Simulation summary

tetragonal MgPd₂Zn in P4/mmm, tetragonal
functional: SevenNet-0 (machine-learned potential)
remark: doubtful: it relaxed to a cell whose proportions differ from the given one's by over 8%
V/N: 15.4 Å^3/atom

orthorhombic HgZn₂TeSe₂ in Imm2, orthorhombic
functional: DFT-HSE06
V/N: 27.0 Å^3/atom

Hg5Se4Te in R3m
functional: vdW-DF-cx
V/N: 30.5 Å^3/atom

tetragonal GdNbO₄ (gadolinium niobate) in I4₁/amd, tetragonal
functional: SevenNet-l3i5 (machine-learned potential)
V/N: 15.5 Å^3/atom

orthorhombic ScTlTe₃ in Cmc2₁, orthorhombic
functional: rVV10
V/N: 34.1 Å^3/atom

stannite Cu₂CdSnTe₄, uniaxially strained by +0.75% along [100]
functional: DFT-HSE06
V/N: 30.6 Å^3/atom

cubic MnPd₂Pb in Fm3̄m, cubic
functional: r2SCAN+rVV10
V/N: 17.0 Å^3/atom

trigonal Hf₂Ti₃MoN₆ in P3̄m1, trigonal
functional: BEEF-vdW
V/N: 10.5 Å^3/atom